First-principles data

At the r²SCAN level, hexagonal InN (indium nitride) (P6_3mc) (wurtzite, (0001)[2-1-10] shear, all other stress components relaxed) shows a bond distance r_In–N (bond with the largest elongation, shear strain 0%) of 2.161 Å, a bond distance r_In–N (bond with the largest elongation, shear strain 1.4%) of 2.163 Å, a bond distance r_In–N (bond with the largest elongation, shear strain 3.5%) of 2.165 Å, a bond distance r_In–N (bond with the largest elongation, shear strain 7%) of 2.170 Å, a bond distance r_In–N (bond with the largest elongation, shear strain 10.5%) of 2.176 Å and a bond distance r_In–N (bond with the largest elongation, shear strain 14%) of 2.183 Å.